[PBEsol] WB4 (Immm): density of states within about 0.4 eV of the Fermi level = 0.095 states/eV per atom
[PBEsol] Fe2CuCo2NiCdGa (Pmm2), SL with (m, n) = (3, 3): density of states within about 0.4 eV of the Fermi level = 0.722 states/eV per atom, spin polarisation near the Fermi level = -47.50 %, largest spin moment on one atom = 2.805 μB
[PBEsol] ScAlTe2 (P-6m2), SL with (m, n) = (2, 2): density of states within about 0.4 eV of the Fermi level = 0.520 states/eV per atom, shear modulus (Hill average) = 32.09 GPa, Young's modulus (Hill average) = 77.28 GPa, highest zone-centre vibration of the computed cell = 289.9 cm⁻¹, Poisson's ratio (Hill average) = 0.204, longitudinal speed of sound in a polycrystal = 3.993 km/s
[PBEsol] Co2Cu3Pd3 (Pmmn), SL with (m, n) = (2, 2): computed band gap = 0.00 eV
[PBEsol] CsRbC2N2 (Pm), SL with (m, n) = (1, 1): hole mass (harmonic mean over directions) = 1.906 m_e, median energy of the optical transitions = 10.09 eV
[PET-OMAD-S (machine-learned potential)] CuAgAs2S2 (Pmc2_1), SL with (m, n) = (1, 1): elastic Debye temperature = 236.3 K
[MACE-MPA-0 (machine-learned potential)] Cr2Co2AlGa (Aem2), SL with (m, n) = (2, 2): bulk modulus = 136 GPa
[PBEsol+SOC] La2AlFeO6 (Fm-3m), 1 + 1 superlattice: computed band gap = 0.00 eV
[r2SCAN] Mg2Zn2SSe3 (Fmm2), SL with (m, n) = (1, 1): mean electron effective mass = 0.19 electron masses
[LDA] Bi2TaNbO8 (P2), SL with (m, n) = (1, 1): computed band gap = 2.36 eV
[PBEsol] Fe2Pt2NiAuCu2 (P-4m2), SL with (m, n) = (2, 2): volume = 13.0 Å³ per atom
[WC] V6MoFe (Pm-3): density of states within about 0.4 eV of the Fermi level = 1.119 states/eV per atom